Computed values

According to DFT-PBE, NaLiTaNbO6 [R3] has a density of 5.678 g/cm³, a mean distance to the nearest neighbour of 1.980 Å, a lattice constant a of 5.389 Å, a lattice constant c of 13.94 Å, a mean distance from Li to its 6 nearest neighbours of 2.239 Å and a mean distance from Na to its 6 nearest neighbours of 2.432 Å.
At the DFT-PBEsol level, monoclinic InGa2Al3As2P4 [Cm, No. 8] shows a density of 3.846 g/cm³, a mean distance to the nearest neighbour of 2.390 Å, a lattice constant a of 14.69 Å, a lattice constant b of 3.950 Å, a lattice constant c of 9.414 Å and a β of the conventional cell of 105.7 °.
According to DFT-PBEsol, rhombohedral Ru4Cu3Ag [R-3m, No. 166] has a density of 11.07 g/cm³, a mean distance to the nearest neighbour of 2.631 Å, a lattice constant a of 5.262 Å, a lattice constant c of 13.19 Å, a mean distance from Cu to its 12 nearest neighbours of 2.651 Å and a mean distance from Ag to its 12 nearest neighbours of 2.651 Å.
At the DFT-PBEsol level, orthorhombic lanthanum aluminate (LaAlO3) [Imma, No. 74] shows a density of 6.580 g/cm³, a mean distance to the nearest neighbour of 2.010 Å, a lattice constant a of 5.340 Å, a lattice constant b of 7.540 Å, a lattice constant c of 5.363 Å and a mean distance from Al to its 6 nearest neighbours of 1.900 Å. Experiment gives LaAlO3 (perovskite, R-3c) a density of 6.532 g/cm³ (from unit-cell volume).
At the DFT-PBEsol level, SnSiO4 [P21/c] shows a density of 5.923 g/cm³, a mean distance to the nearest neighbour of 1.822 Å, a lattice constant a of 5.278 Å, a lattice constant b of 4.551 Å, a lattice constant c of 5.288 Å and a β of the conventional cell of 111.5 °.
At the DFT-PBEsol level, orthorhombic ordered TaAs0.5P0.5 [Amm2, No. 38] shows a density of 11.99 g/cm³, a mean distance to the nearest neighbour of 2.534 Å, a lattice constant a of 6.841 Å, a lattice constant b of 9.914 Å, a lattice constant c of 5.733 Å and a mean distance from As to its 6 nearest neighbours of 2.598 Å.
According to DFT-PBEsol, monoclinic ordered Hf0.5Ti0.5O2 [C2/m, No. 12] has a density of 6.424 g/cm³, a mean distance to the nearest neighbour of 1.957 Å, a lattice constant b of 3.870 Å, a β of the conventional cell of 111.1 ° and a mean distance from Hf to its 6 nearest neighbours of 2.058 Å. Experiment gives Hf0.5Ti0.5O2 (Pbcn) a density of 7.21 g/cm³.
At the DFT-r2SCAN level, Sr4SeS3 [Pm-3m] shows a density of 3.832 g/cm³, a mean distance to the nearest neighbour of 3.054 Å, a lattice constant a of 6.107 Å, a mean distance from Se to its 6 nearest neighbours of 3.054 Å and a mean distance from S to its 6 nearest neighbours of 3.054 Å.